Computed values

| crystal | symmetry | functional | result |
|---|---|---|---|
| Sr6P3S | #14 | r²SCAN+rVV10 | plasma frequency 0.68 eV; rms Fermi velocity 1.74 ×10⁵ m/s; resistivity times mean free path 222 ×10⁻¹⁶ Ω m²; lowest plasma frequency 0.45 eV; highest plasma frequency 0.98 eV; resistivity times mean free path along best axis 109 ×10⁻¹⁶ Ω m² |
| Ca2Cu15Zn2 | #166 | r2SCAN meta-GGA | formation energy -0.09 eV per atom |